rev-vdW-DF2 predicts that CdAu2Sc [Fm-3m, No. 225] (remark: doubtful: it includes the strain energy of another functional's geometry) has a formation energy of -0.6 eV per atom.
MS2 predicts that Li2SrSiTe4 [I222, No. 23] has a theoretical smallest direct gap of 1.013 eV.